{"formula": "Ag₅Br₄F₂", "sg": "C2/m", "xc": "r2SCAN+rVV10", "intensity reflection coefficient at 450 nm [%]": 13, "intensity reflection coefficient at 550 nm [%]": 10, "intensity reflection coefficient at 633 nm [%]": 8, "intensity reflection coefficient at 650 nm [%]": 8}
{"formula": "CaMg₃In₂", "sg": "C2/m", "xc": "r²SCAN", "intensity reflection coefficient at 450 nm [%]": 71, "intensity reflection coefficient at 550 nm [%]": 70, "intensity reflection coefficient at 633 nm [%]": 70, "intensity reflection coefficient at 650 nm [%]": 69}
{"formula": "Mn3Rh4Si", "sg": "I4/mmm", "xc": "r²SCAN", "intensity reflection coefficient at 450 nm [%]": 46, "intensity reflection coefficient at 550 nm [%]": 50, "intensity reflection coefficient at 633 nm [%]": 54, "intensity reflection coefficient at 650 nm [%]": 55}
{"formula": "ZrPtZn", "sg": "Pnma", "xc": "r²SCAN", "intensity reflection coefficient at 450 nm [%]": 50, "intensity reflection coefficient at 550 nm [%]": 54, "intensity reflection coefficient at 633 nm [%]": 58, "intensity reflection coefficient at 650 nm [%]": 59}
{"formula": "PtSn5", "sg": "I4/mcm", "xc": "r²SCAN", "intensity reflection coefficient at 450 nm [%]": 70, "intensity reflection coefficient at 550 nm [%]": 71, "intensity reflection coefficient at 633 nm [%]": 71, "intensity reflection coefficient at 650 nm [%]": 71}
{"formula": "WPt3Zn2", "sg": "P4/mmm", "xc": "r²SCAN", "intensity reflection coefficient at 450 nm [%]": 59, "intensity reflection coefficient at 550 nm [%]": 59, "intensity reflection coefficient at 633 nm [%]": 59, "intensity reflection coefficient at 650 nm [%]": 60}
{"formula": "Sc₅RhIr₄", "sg": "P4/mmm", "xc": "r²SCAN", "intensity reflection coefficient at 450 nm [%]": 31, "intensity reflection coefficient at 550 nm [%]": 54, "intensity reflection coefficient at 633 nm [%]": 65, "intensity reflection coefficient at 650 nm [%]": 67}
{"formula": "Ta₂NbRh", "sg": "Ama2", "xc": "r²SCAN", "intensity reflection coefficient at 450 nm [%]": 68, "intensity reflection coefficient at 550 nm [%]": 65, "intensity reflection coefficient at 633 nm [%]": 65, "intensity reflection coefficient at 650 nm [%]": 66}